First-principles data

r2SCAN+rVV10 predicts that AuScTe3 [R-3m] has a ΔHf of -0.65 eV per atom. r2SCAN+rVV10 predicts that Ga3Te2 [P-3m1] has a volume of 28.5 Å^3/atom.